Computed values

formula	space group	system	method	remark	result
CaNiIn4	Cmcm	(101) top surface, current in that plane and perpendicular to [10-1], single crystal with fully diffuse surfaces	r²SCAN + a Boltzmann size-effect model	not checked against measurements; its bulk resistivity comes from a calculation that missed its lab check	thin-film resistivity at 295 K (5 nm thick) 40.3 μΩ cm; thin-film resistivity at 295 K (10 nm thick) 31.2 μΩ cm; thin-film resistivity at 295 K (20 nm thick) 26.2 μΩ cm
lithium and zirconium co-doped GaN, hexagonal BN-like polymorph with planarity enforced, 12.5% and 25% of cation sites respectively	-	stress-free, one quasi-random Ga30Zr12Li6N48 cell	r²SCAN+rVV10	not checked against measurements	lattice constant a 3.453 Å; lattice constant c 4.609 Å
monoclinic HfO2	P21/c	Sc on Hf's site next to Ta on Hf's site, charge +1, spin 1/2, about C1 symmetry, nucleus: O with 2 Hf at 2.14 to 2.24 Å and 1 Sc at 2.19 Å, with the most spin	r²SCAN on HSE06 geometries	in a test radical the isotropic part was over 25% off the all-electron value	isotropic ¹⁷O hyperfine coupling a -80.0 MHz; axial ¹⁷O hyperfine coupling b (A∥ = a + 2b) -102 MHz
amorphous In-Zn oxide (In:Zn = 5:1)	-	O atom (bonded to 3 In and 1 Zn; 2.65 Å from the defect) at an O vacancy with one H 4.1 Å away (charge +1; as H on metal; the missing O was bonded to 4 In; the metals nearest to the vacant site are In at 2.2 Å, In at 2.3 Å, In at 2.5 Å, In at 2.7 Å and Zn at 2.9 Å)	r²SCAN	such values missed their lab check; a learned potential made the glass	quadrupole coupling C_Q of ¹⁷O -1.89 MHz; field-gradient asymmetry η 0.85